Calculated properties

orthorhombic GaRh2YCa (space group Imm2) was studied in r²SCAN, where its plasma energy equals 4.11 eV, its root-mean-square Fermi velocity equals 5.24 ×10⁵ m/s, its ρ·λ equals 16.2 ×10⁻¹⁶ Ω m², its plasma frequency along the direction where it is lowest equals 3.46 eV, its highest plasma frequency ωp in any direction equals 5.17 eV and its product of bulk resistivity and mean free path (ρ0λ) along the optimal axis equals 11.1 ×10⁻¹⁶ Ω m².

tetragonal Fe2VY (space group P4/mmm) was studied in r²SCAN, where its plasma energy equals 3.81 eV, its root-mean-square Fermi velocity equals 2.61 ×10⁵ m/s, its ρ·λ equals 10.6 ×10⁻¹⁶ Ω m², its plasma frequency along the direction where it is lowest equals 2.88 eV, its highest plasma frequency ωp in any direction equals 4.20 eV and its product of bulk resistivity and mean free path (ρ0λ) along the optimal axis equals 9.17 ×10⁻¹⁶ Ω m².